DFT results

| Formula | Case | Functional | Remark | Gibbs free energy of reaction at 25 °C with each gas at 1 bar [eV] | Gibbs free energy of reaction at 400 °C with each gas at 1 bar [eV] | Gibbs free energy of reaction at 900 °C with each gas at 1 bar [eV] |
|---|---|---|---|---|---|---|
| bond-switch-generated a-SiO2 of normal density | reaction Si-O + HBr → Si-Br + H-O of one molecule with one Si-O bond, for one 1.63 Å Si–O bond selected for low product energy, attacked Si coordinated by 4 O, leaving O by 2 Si, Si–O–Si angle 133° | r²SCAN+rVV10 | this method missed its lab check on reaction energies; the glass is a bond-switching model | 0.45 | 1.00 | 1.69 |
| Zn2SiO4 (amorphous) | reaction Si-O + NH3 → Si-NH2 + H-O of one molecule with one Si-O bond, at a representative 1.63 Å Si–O bond, with the attacked Si coordinated by 4 O, and the leaving O by 1 Si and 2 Zn at 124° and 129° to that bond | r²SCAN+rVV10 | this method missed its lab check on reaction energies; a learned potential made the glass; other bonds change too; the search is unsure in glasses with a metal; the attacked bond doesn't fully break; counted from a lower form of the glass | 1.99 | 2.65 | 3.48 |
| amorphous As2Se3 | reaction Se-Se + H2O → Se-OH + H-Se of one molecule with one Se-Se bond, at one 2.36 Å bond picked for a low transition state, with the attacked Se bonded to 1 Se and 1 As, and the leaving Se to 1 Se and 1 As at an angle of 99° to the bond | r²SCAN+rVV10 | this method missed its lab check on reaction energies; a learned potential made the glass | 1.42 | 1.96 | 2.62 |
| Nb2O5 (amorphous) | reaction Nb-O + H2 → Nb-H + H-O of one molecule with one Nb-O bond, single site chosen for a low-energy TS and product: bond length 1.88 Å, Nb under attack bound to 5 O, departing O bound to 2 Nb with a bond angle of 99° | r²SCAN+rVV10 | this method missed its lab check on reaction energies; a learned potential made the glass; other bonds change too; the search is unsure in glasses with a metal; reducing the cations instead may be far more favourable; the attacked bond doesn't fully break | 0.18 | 0.68 | 1.37 |
| HfAl2O5 (amorphous) | reaction Hf-O + H2 → Hf-H + H-O of one molecule with one Hf-O bond, at one representative 2 Å Hf–O bond, attacked Hf coordinated by 7 O, leaving O by 1 Al and 2 Hf at 103° and 121° to that bond | r²SCAN+rVV10 | this method missed its lab check on reaction energies; a learned potential made the glass; the search is unsure in glasses with a metal; the attacked bond doesn't fully break | 2.18 | 2.68 | 3.34 |
| Na2Si2O5 (amorphous) | reaction Na-O + HF → Na-F + H-O of one molecule with one Na-O bond, single 2.55 Å bond chosen for low E_TS, 5 O around the attacked Na, 1 Si and 3 Na around the leaving O, whose other bonds make 84°, 89° and 161° with this one | r²SCAN+rVV10 | this method missed its lab check on reaction energies; a learned potential made the glass; other bonds change too; the search is unsure in glasses with a metal; the molecule falls apart with no barrier; the attacked bond doesn't fully break | -1.33 | -0.74 | 0.02 |
| Si4O5N2 (amorphous) | reaction Si-N + HCl → Si-Cl + H-N of one molecule with one Si-N bond, one representative bond, length 1.73 Å, reacting Si center with 2 O and 2 N neighbors, departing N with 3 Si at 107° and 129° relative to the bond | r²SCAN+rVV10 | this method missed its lab check on reaction energies; a learned potential made the glass; the attacked bond doesn't fully break | 1.74 | 2.34 | 3.13 |
| GeO2 (amorphous) | reaction Ge-O + HBr → Ge-Br + H-O of one molecule with one Ge-O bond, for one representative 1.76 Å Ge–O bond, attacked Ge coordinated by 4 O, leaving O by 2 Ge, Ge–O–Ge angle 116° | r²SCAN+rVV10 | this method missed its lab check on reaction energies; a learned potential made the glass; the attacked bond doesn't fully break | 1.01 | 1.59 | 2.33 |